DFT results

HCOO adsorbed on the Ru(0001) surface precovered with 11.8 × 10^14 O atoms/cm², in-plane cell area 1.02 nm² / r2SCAN+rVV10//rev-vdW-DF2 (remark: the same calculation in rev-vdW-DF2 missed its lab check on clean surfaces) / ΔEf (vs. H2O(g), CH4(g), H2(g)): 1.78 eV / change in adsorption energy relative to the clean surface (positive = weaker binding): 1.05 eV